Simulation summary

BEEF-vdW run on Sc6Ge2PTe3 (C2/m), (010) surface, 17.7 Å film finished: workfunction = 4.19 eV
rVV10 run on SrNi₂Ge₂ (I4/mmm), (101) surface plane, 15.3 Å film finished: workfunction = 4.38 eV
v2-sregTM run on LaIrAuGa₂ (P4/nmm), (100) surface plane, 4.3 Å film finished: workfunction = 3.23 eV
BEEF-vdW run on SrZn₃ (C2/m), (100) surface plane, 10.6 Å film finished: workfunction = 3.12 eV
rMS-RPBEl run on Hf₂TaSi₂ (P4/mbm), (100) surface plane, 16.9 Å film finished: workfunction = 3.79 eV
r2SCAN run on Sn₃CuO₄, oxygen-site phosphorus (P(O)) (next to 4 Sn) in a sheet, 1 in 16 (remark: doubtful) finished: workfunction = 4.97 eV
r²SCAN+SOC run on IrCu (C2/m), (100) surface plane, 10.7 Å film finished: workfunction = 5.18 eV
r2SCAN run on Ba₈Ca (I4/mmm), (100) surface plane, 6.4 Å film finished: workfunction = 2.35 eV
PBEsol+SOC run on CrRh₃ (P6₃/mmc), (0001) surface plane, 8.4 Å film finished: workfunction = 4.96 eV
PBEsol run on Y₄N₃ (I4/mmm), (100) surface plane, 7.3 Å film finished: workfunction = 2.37 eV
HSE12s run on TaNi5 (C2/m), (100) surface, 7.6 Å film finished: workfunction = 4.55 eV
HSE06 run on CoPtCu₂ (P4mm), (110) surface plane, 5.6 Å film finished: workfunction = 4.76 eV
PBEsol run on Rh₄Pt₅Zn (P4/mmm), (101) surface plane, 5.4 Å film finished: workfunction = 5.24 eV
BEEF-vdW run on LaGaAl₃ (I4mm), (100) surface plane, 8.5 Å film finished: workfunction = 4.00 eV
HSE06 run on AuZn₅ (P2₁/m), (010) surface plane, 4.0 Å film (remark: doubtful) finished: workfunction = 3.75 eV
PBEsol run on Sr2IrO3, (100) film, about 7 Å thick (on the ordered crystal's own axes), with Cu for the outermost Ir (remark: doubtful) finished: workfunction = 2.53 eV